Computed values

cubic GaAs, complex of B substituting for Ga and a vacant Ga site, charge 0, spin 3/2, about Cs symmetry, nucleus: As with 3 Ga at 2.46 Å, 3.89 Å from the atom with the most spin, mean of 2 alike by PBEsol on HSE06 geometries (remark: the ground state is unsure; not a gapped ground state in this method) → quadrupole coupling constant e²qQ/h of ⁷⁵As 17.2 MHz, local spin population from Voronoi analysis 0.265 electrons